GGA-PBEsol gives tetragonal CsRb₂TcO₄ (I4̄, no. 82) (remark: doubtful) a hole mass (harmonic mean over directions) of 4.915 m_e.

LDA gives orthorhombic TiMo (Cmmm, no. 65) a volume of 15.0 Å³ per atom.

r²SCAN predicts that tetragonal Cs₂SeI₄ (I4/mmm, no. 139) has an electron effective mass of 0.61 electron masses.

GGA-PBEsol gives rhombohedral Hg₂Zn₄S₅Se (R3m, no. 160) (+2% biaxial strain in the (0001) plane) an energy relative to the unstrained cell of 6.098 meV/atom and a mean in-plane stress, positive in tension of 2.219 GPa.

r²SCAN gives tetragonal ordered In₀.₅Ga₀.₂₅Al₀.₂₅P (I4̄, no. 82) a formation energy of -0.50 eV per atom.

GAM predicts that Be2GePbP4 (I-4) has a volume of 19.5 Å³ per atom.

MACE-MPA-0 (machine-learned potential) gives CsAgCdO2 (C2/m) (on the lattice of CsNaCdO2) (remark: without LO-TO splitting) a highest zone-center phonon of 393 cm⁻¹.

HSE06 predicts that Cs2SnPbSb2 (Pm) has a calculated band gap of 0.56 eV.

GGA-PBEsol gives tetragonal BaMg₂AgZn (I4mm, no. 107) an elastic constant C33 of 52.20 GPa, an elastic constant C44 of 18.90 GPa, a Drude plasma energy (mean over directions) of 4.940 eV, a Drude plasma energy (in the basal plane) of 5.008 eV, a Drude plasma energy (along c) of 4.801 eV and a resistivity times mean free path, ρλ (mean over directions) of 13.23 10⁻¹⁶ Ω m².

SCAN predicts that tetragonal La₂ScCu (P4mm, no. 99) has a calculated band gap of 0.00 eV.

HSE06 predicts that BaAg2SiSe4 (I222) has a volume of 26.6 Å³ per atom.

HSE06 gives trigonal ordered Zn₀.₅Hg₀.₅Se₀.₅Te₀.₅ (P3m1, no. 156) (+1.5% biaxial strain in the (001) plane) a calculated band gap of 0.23 eV.